At the LAK on r2SCAN geometries level, an O atom (neighbours Ga at 1.87 Å (which has 4 O), In at 2.15 Å (4 O), In at 2.21 Å (6 O), In at 2.54 Å (6 O); 3.45 Å from the defect) at an O vacancy holding one H (charge 0; as H on metal; the missing O was bonded to 1 In, 1 Ga and 2 Zn; nearest metals Ga at 1.8 Å, Zn at 1.9 Å, Zn at 2.2 Å, In at 2.4 Å and Zn at 3.4 Å) in amorphous InGaZnO4 (cooled at 270 K/ps) (remark: a learned potential made the glass; it may ionize in a larger cell; this form is never the stable one in HSE06) shows a spin-up minus spin-down s-electron count in the atomic PAW sphere of 0.007 electrons and a p component of the local spin magnetization in the PAW sphere of 0.043 electrons.